1. amorphous Ga-Zn oxide (Ga:Zn = 1:1), O atom (bonded to 2 Ga and 2 Zn; to 2 Ga and 1 Zn without the defect; 3.05 Å from the defect) at an O vacancy holding one H (charge +1; as H on metal; the missing O was bonded to 2 Ga and 1 Zn; nearest metals Ga at 1.6 Å, Ga at 2.0 Å, Zn at 2.5 Å, Zn at 3.1 Å and Zn at 3.3 Å): r2SCAN meta-GGA (remark: not checked against measurements; a learned potential made the glass; without the cell's charged background, about 0.2 eV higher per unit of positive charge; with the core hole its sign may differ) initial-state O 1s binding-energy shift (relative to its element's mean in the defect-free film) 0.77 eV, initial-state O 1s binding-energy shift (relative to the same atom without the defect) 0.75 eV